reaction HCO* → CH* + O* on Ir(111) precovered with 5.8 CH per nm², 1.03 nm² cell | harmonic transition-state theory on RPBE//rev-vdW-DF2 (remark: the barrier may be too high, as the path starts above the reactants' lowest state) | log10 of the forward rate constant in s⁻¹ (200 °C): -7.2 | log10 of the forward rate constant in s⁻¹ (300 °C): -3.7 | log10 of the forward rate constant in s⁻¹ (400 °C): -1.2 | log10 of the backward rate constant in s⁻¹ (300 °C, per site at unit coverages): -0.8
gaseous SbF4, name: antimony tetrafluoride | ωB97X-D3(BJ) | zero-point energy: 0.212 eV | lowest harmonic wavenumber: 103 cm-1 | highest harmonic wavenumber: 692 cm-1
disordered RuO2 layer on Ru(0001), with 3.8 OH per nm² (a model of ruthenium's native oxide), inhibitor layer of aniline (bound by aniline + OH* → C6H6N* + H2O), 1.57 nm² cell | RPBE//r²SCAN+rVV10 (remark: r2SCAN+rVV10 missed its lab check on layers' densities and losses; its electronic state is in doubt; one patch of a glass that a learned potential made; sensitive to the site) | reaction energy per added molecule (from 0 to 0.6 per nm²): -0.23 eV | reaction energy per added molecule (from 0.6 to 1.3 per nm²): 0.30 eV | reaction energy per added molecule (from 1.3 to 1.9 per nm²): 0.11 eV | reaction energy per added molecule (from 1.9 to 2.5 per nm²): 0.09 eV | reaction energy per added molecule (from 2.5 to 3.2 per nm²): 0.50 eV | reaction energy per added molecule (from 3.2 to 3.8 per nm²): 0.88 eV
a-InGaZnO4 model prepared by cooling at 270 K/ps, 24 Zn atoms, defect-free, quenched sample 8 | HSE06 on r²SCAN geometries (remark: such values missed their lab check; a learned potential made the glass) | mean size of the quadrupole coupling C_Q of ⁶⁷Zn (over all): 26.9 MHz | mean size of the quadrupole coupling C_Q of ⁶⁷Zn (over the 19 bonded to 4 O): 27.1 MHz | mean size of the quadrupole coupling C_Q of ⁶⁷Zn (over the 4 bonded to 5 O): 21.2 MHz
gas-phase dissociation W(NtBu)2(NMe2)2⁻ → W(NtBu)2(NMe2) + NMe2⁻ | ωB97M-V//ωB97X-D3(BJ) (remark: not checked against measurements) | dissociation energy at 0 K: 3.32 eV
bare CoSi2(111), ending in a Si-Co-Si trilayer, Si atom (bonded to 3 H and N; one of 3 alike) of intact adsorbed trisilylamine, coverage 0.91 per nm² | RPBE ΔSCF on r²SCAN+rVV10 geometries (remark: its lab check passed, but had no case like this; at best metastable, as a reacted form is lower) | core-level Si 2p3/2 binding energy (from the Fermi level, calibrated to one measured line): 101.14 eV | core-level Si 2p3/2 binding-energy shift (relative to the substrate's own line): 1.64 eV
an isolated pair of neutral He and Mg atoms, lowest electronic state found, relative to the separate atoms | scalar-relativistic Hartree-Fock (remark: not checked against measurements) | interaction energy (0.05 Å apart): 5044.1 eV | interaction energy (0.07 Å apart): 3250.5 eV | interaction energy (0.1 Å apart): 1967.8 eV | interaction energy (0.125 Å apart): 1396.8 eV | interaction energy (0.15 Å apart): 1032.6 eV | interaction energy (0.2 Å apart): 612.8 eV
RuAl (CsCl structure) Σ3 (55-1)/(117)[1-10] ATGB | LAK + Landauer transport (remark: the same calculation in r2SCAN missed its lab check on pure metals' clean boundaries) | specific resistance: 1.61 fΩ m² | mean electron reflection probability (incident from the (55-1) grain): 69.2 % | mean electron reflection probability (incident from the (117) grain): 66.9 % | Landauer conductance per area: 0.4221 ×10¹⁵ S/m²
Er-doped m-ZrO2 (P21/c), 18.8 cat% Er, with 4.69% compensating O vacancies, stress-free, one quasi-random Zr26Er6O61 cell | r²SCAN+rVV10 (remark: not checked against measurements) | mean optical permittivity: 4.64
α-quartz silicon dioxide [P3_221], Sn_Si-O_i complex, charge -2 | DFT-r2SCAN | Bader charge of Si (one atom 2.9 Å from the defect's centre): 3.23 e | Bader charge of O (one atom 3.0 Å from the defect's centre): -1.62 e | Bader charge of O (one atom 3.1 Å from the defect's centre): -1.58 e | Bader charge of Si (one atom 3.2 Å from the defect's centre): 3.22 e | Bader charge of O (mean over 3 atoms 3.3 Å from the defect's centre): -1.62 e | Bader charge of Si (one atom 3.6 Å from the defect's centre): 3.22 e
a-GaZnO (Ga:Zn = 5:1), O atom (neighbours Ga at 1.87 Å (which has 4 O), Ga at 1.94 Å (4 O), Zn at 2.06 Å (4 O), Ga at 2.26 Å (5 O); 2.4 Å from the defect) at an O vacancy (charge +1; the missing O was bonded to 3 Ga; nearest metals Ga at 1.9 Å, Ga at 2.1 Å, Ga at 2.4 Å, Ga at 2.4 Å and Ga at 3.2 Å) | LAK on r²SCAN geometries (remark: a learned potential made the glass; this form is never the stable one in HSE06) | net s spin on the atom (in its PAW sphere): 0.006 electrons | net p spin on the atom (in its PAW sphere): 0.075 electrons
the gas-phase dissociative electron attachment e⁻ + FeCpMe(CO) → FeMe(CO) + Cp⁻ | r²SCAN-D4//ωB97X-D3(BJ) (remark: not checked against measurements) | thermochemical threshold energy at 0 K: 1.50 eV